gas-phase dissociative ionization e⁻ + BH2(OtBu) → BH(OtBu)⁺ + H + 2 e⁻; r2SCAN-D4//ωB97X-D3(BJ) (remark: not checked against measurements); thermochemical onset at 0 K: 10.08 eV
manganese cluster (n = 4) on a monolayer MoS2 support, lowest in energy among the flat-lying isomers; r2SCAN+rVV10 (remark: its magnetic state differs between methods); d_min(Mn-Mn) in the cluster: 2.71 angstrom; shortest distance to a surface S atom: 2.38 angstrom; cluster charge by Bader (QTAIM) partitioning: 2.24 e; net spin magnetization of the cluster by Hirshfeld partitioning: 8.9 μB; cluster–support adhesion energy, E_adh (gas-phase cluster fixed in the adsorbed geometry as reference, positive for binding): 3.55 eV
gas-phase DEA channel CF3CH2OCF2CHF2 + e⁻ → CHF2CF2OCH2⁻ + CF3, parent molecule: 1,1,2,2-tetrafluoroethyl 2,2,2-trifluoroethyl ether; r2SCAN-D4//ωB97X-D3(BJ) (remark: not checked against measurements); thermochemical onset at 0 K: 2.84 eV
pseudomorphic Fe on Cu(111), 2 monolayers; r2SCAN+rVV10; WF: 5.19 eV; minimum interatomic distance between the first monolayer and substrate Cu: 2.56 angstrom; first-layer Bader charge per atom: 0.10 e; absolute Hirshfeld spin moment per atom of the top layer: 2.82 μB; d-band centre of the outermost atomic layer, referenced to the Fermi energy: -1.10 eV